crystal  system  functional  remark  core-level Zn 2p binding-energy shift (relative to its element's mean in the defect-free film) [eV]
am-InGaZnO4  Zn atom (neighbours O at 1.87, 1.92, 1.94 and 2.13 Å; nearest metal Zn at 3.05 Å), defect-free, quenched sample 8  r2SCAN ΔSCF  not checked against measurements; a learned potential made the glass  -0.47